First-principles data

Calculations on trigonal LuInN₂ in P3m1, trigonal (at the lattice parameters of ScInN₂) with PBEsol yield a calculated direct gap Eg,dir of 1.388 eV.

With PBE0, we obtain for trigonal ZrSnS₃Se in P3m1, trigonal (under an applied pressure of 3 GPa) a calculated direct gap Eg,dir of 2.688 eV.